First-principles data

Within PBE+D3(BJ), Bi₅SbSe₄Te₅ in Cm ((001)-plane biaxial strain: +2.4%) is found to have a maximum first-shell Sb–neighbour separation r_max of 3.190 angstrom and an ε_⊥ (normal to the (001) plane) of -2.749 %.
Within vdW-DF-cx, GaAsP₂Se₆ in R3 is found to have a directional harmonic mean hole mass ⟨1/m_h*⟩⁻¹ of 0.529 m_e.